crystal & space group & system & functional & remark & result \\
\hline
Ac$_{3}$Cu$_{2}$Ge$_{4}$ & C2/m & - & DFT (r2SCAN) & - & K$_{0}$ 77 GPa \\
ordered BeGe$_{0.5}$Si$_{0.5}$P$_{2}$ (102) surface & I$\bar{4}$ & - & r2SCAN+rVV10 & - & E$_{surf}$ 1.38 J/m² \\
TiTa3C4 & Pm-3m & start: PBEsol & G₀W₀@PBEsol & - & τ$_{e}$ at 2 eV (G₀W₀, PBEsol starting point) 7.9 fs; electron inelastic mean free path at 2 eV (G0W0 on top of PBEsol) 3.4 nm; hole lifetime at 2 eV (G0W0 on PBEsol) 14.8 fs; hole inelastic mean free path at 2 eV (G0W0 on top of PBEsol) 10.6 nm; electron inelastic mean free path at 5 eV (G0W0 on top of PBEsol) 1.4 nm \\
ZnAlSbTe & R3m & - & HSEsol & - & calculated band gap 1.99 eV \\
Ta4MoC4 & I4/m & - & DFT (r2SCAN) & - & D$_{calc}$ 13.46 g cm⁻³; E$_{hull}$ (compound itself excluded from the hull) -10 meV per atom; cohesive energy of the solid 8.13 eV/atom; DOS(E$_{F}$) 0.24 per eV per atom \\
ordered Mg$_{0.8}$Hg$_{0.2}$S & R3m & - & r2SCAN+rVV10 & - & magnetic moment per atom 0.00 μB/atom \\
AgCuCdSiTe$_{4}$ (101) surface & I$\bar{4}$ & - & r2SCAN+rVV10 & - & E$_{surf}$ 0.49 J/m² \\
Sc$_{6}$IrO$_{12}$ & R$\bar{3}$ & - & DFT (r2SCAN) & - & phonon mean free path at 50% cumulative lattice thermal conductivity at room temperature (BTE, r2SCAN) 51.8 nm; four-phonon scattering fraction for heat-carrying modes at room temperature from the Boltzmann transport equation with r2SCAN 15.5 % \\
stannite-type Cu$_{2}$CdGeTe$_{4}$ & - & temperature: 300 & Boltzmann equation in r2SCAN+rVV10 & - & average κ$_{lat}$ (r2SCAN+vdW, 300 K) 5.14 W/(m·K); lattice thermal conductivity along the least conductive direction at room temperature (BTE, r2SCAN) 4.37 W/(m·K); ratio of maximum to minimum directional lattice thermal conductivity at room temperature from the Boltzmann transport equation with the r2SCAN functional 1.27; mean fractional phonon linewidth at room temperature from r²SCAN Boltzmann transport calculations 1.67 %; fraction of the phonon thermal conductivity carried by interband tunneling at room temperature (r2SCAN BTE) 1.62 % \\
Ni$_{2}$AlGe$_{3}$ & P$\bar{4}$m2 & - & DFT (PBEsol) & - & D$_{calc}$ 6.77 g cm⁻³; E$_{hull}$ (compound itself excluded from the hull) -2 meV per atom; DOS(E$_{F}$) 0.31 per eV per atom \\
TiV$_{3}$ & P4/nmm & - & DFT (r2SCAN) & - & shear modulus of elasticity 50 GPa; elastic modulus 131 GPa \\
Co$_{2}$CuSi$_{4}$ & R$\bar{3}$m & - & DFT (r2SCAN) & - & mean atomic volume 11.8 Å^3/atom \\
Mg$_{30}$CdCoO$_{32}$ & P4/mmm & - & r2SCAN+U & the magnetic order is undecided & magnetic moment per atom 0.05 μB/atom \\
AuTlSb & Pna2$_{1}$ & - & r2SCAN, with independent particles & - & film extinction coefficient at 365 nm 3.29; real part of the film's complex refractive index at 365 nm 1.77 \\
Rb$_{2}$GeBr$_{2}$F$_{4}$ & I4/mmm & - & optB86b-vdW & - & heat of formation -2.26 eV/atom \\
Sc$_{2}$Zr$_{3}$C$_{4}$ & C2/m & - & DFT (r2SCAN) & - & mean atomic volume 14.6 Å^3/atom \\
KSi & I4$_{1}$/acd & - & DFT (r2SCAN) & - & K$_{0}$ 19 GPa \\
ordered MgSe$_{0.2}$S$_{0.8}$ & I4/mmm & - & DFT (r2SCAN) & - & heat of formation -1.62 eV/atom \\
KNbAs$_{2}$O$_{8}$ & P2$_{1}$/c & - & DFT (r2SCAN) & - & high-frequency dielectric constant 2.91; wavenumber of the lowest optical phonon at the Γ point 27 cm⁻¹; highest phonon frequency at Γ with the non-analytical term correction 1013 cm⁻¹ \\
Fe4Ni5Zn & Pmmm & - & DFT (r2SCAN) & the magnetic order is undecided & maximum local magnetic moment 3.02 Bohr magnetons; magnetic polarization J 1.50 T; modulus of the electron spin polarization P(E$_{F}$) 47 %; ferromagnetic stabilization energy relative to the lowest competing magnetic order 3 meV per magnetic atom \\
ZrFe$_{3}$Si$_{2}$ & C2/m & - & DFT (r2SCAN) & - & maximum local magnetic moment 2.57 Bohr magnetons; magnetic polarization J 0.00 T; modulus of the electron spin polarization P(E$_{F}$) 0.00 %; ferromagnetic stabilization energy relative to the lowest competing magnetic order -47 meV per magnetic atom \\
Tl$_{2}$Ag$_{2}$SnTe$_{4}$ & Fmm2 & - & phonons at Γ and the response to a field (r2SCAN) & - & ε$_{s}$ (AMSET input) 36.5; effective polar optical phonon energy ħω_po 7 meV \\
Ca$_{2}$GeO$_{4}$ & P$\bar{3}$m1 & - & DFT (r2SCAN) & - & calculated band gap 3.79 eV \\
Ca$_{3}$BN$_{3}$ & P4/mmm & - & r2SCAN+rVV10 & - & CB to CB+1 separation ΔE at the CBM k-point 0.90 eV; closest approach in energy of the top valence band to the next lower band around the VBM 0.00 eV; m$_{h}$* along the lightest direction 0.54 m₀; abs(E$_{v}$↑ − E$_{v}$↓) 0.00 eV; splitting between the top two valence bands at the VBM 0.00 eV \\
HfS$_{2}$ & Pnma & - & DD-RSH-CAM with spin-orbit coupling & - & calculated E$_{g}$^dir − E$_{g}$ (DD-RSH-CAM) 0.00 eV \\
InGaSnO5 & P2/m & - & phonons at Γ and the response to a field (r2SCAN) & - & ε$_{s}$ (AMSET input) 9.8; effective polar optical phonon energy ħω_po 63 meV \\
Sc$_{2}$CoIn & P4/mmm & - & DFT (PBEsol) & - & heat of formation -0.45 eV/atom \\
Hf$_{2}$CoAl$_{3}$ & P6$_{3}$/mmc & - & DFT (r2SCAN) & - & magnetic moment per atom 0.28 μB/atom \\
beta-Ca$_{3}$N$_{2}$ & - & - & hybrid DFT (HSE06) & - & κ$_{ph}$(300 K) along a from HSE06 Boltzmann transport calculations 7.18 W/(m·K); lattice thermal conductivity along the b axis at room temperature from the Boltzmann transport equation with HSE06 7.18 W/(m·K); component of the lattice thermal conductivity tensor along c at room temperature (DFT-HSE06, BTE) 8.49 W/(m·K); mean free path above which phonons carry half of the heat at room temperature (Boltzmann transport, HSE06) 32.9 nm; average isotopically pure lattice thermal conductivity at room temperature (BTE, HSE06) 7.70 W/(m·K); fractional four-phonon scattering rate Γ$_{4}$/Γ$_{tot}$ of heat-carrying phonons at room temperature from the HSE06 Boltzmann transport equation (BTE) 3.5 % \\
NiV$_{3}$S$_{6}$ & P$\bar{1}$ & - & DFT (r2SCAN) & - & D$_{calc}$ 4.02 g cm⁻³; E$_{hull}$ (compound itself excluded from the hull) 36 meV per atom; cohesive energy of the solid 4.65 eV/atom; DOS(E$_{F}$) 0.47 per eV per atom \\
CsEr$_{2}$Cu$_{3}$Se$_{5}$ & Cmcm & - & HSEsol & - & heat of formation -1.35 eV/atom \\
Li$_{2}$MgGeO$_{4}$ & Pc & - & strained cells' stresses (r2SCAN) & - & longitudinal modulus used as AMSET input 147 GPa \\